First-principles data

Calculations on AlBNAs (P-6m2) with PBE+D3 yield a theoretical energy band gap of 0.63 eV.
Calculations on NbTa (P4/mmm) (lattice parameters set to HfTa values) with AM05 (remark: without LO-TO splitting) yield a highest phonon wavenumber at q = 0 (without LO–TO splitting) of 153 cm-1.
With PBEsol+D3(BJ), we obtain for GaAlN2 (P3m1) (remark: doubtful: it includes the strain energy of another functional's geometry) a relative energy taking the Cm atomic ordering with 50% unlike-species pairs as zero of 4.116 meV/atom.
With PBE+D3(BJ), we obtain for Cd2SnZnO4 (Pmm2) a hole conductivity effective mass (directional harmonic mean) of 4.059 mₑ.
Calculations on Cu3NbSe2S2 (Cmm2) (+1% biaxial strain in the (001) plane) with GW (G₀W₀@PBE) yield a theoretical energy band gap of 2.31 eV.
Calculations on Nb2TaGeO8 (Pmm2) (under 4 GPa) with PBEsol yield a unit-cell edge length a of 3.468 Å, a lattice constant b of 3.486 Å, a unit-cell edge length c of 10.13 Å, a volumetric mass density of 7.694 g/cm3, a mean nearest-neighbour distance of 2.050 Å and a shortest center-to-vertex distance in the Nb coordination polyhedron of 1.974 Å.
With PBE, we obtain for WAl5 (P6322) an average volume per atom of 15.5 Å³ per atom.
Calculations on 413 MAX phase Ti4AlN3 with PBE yield an E_form of -1.48 eV per atom.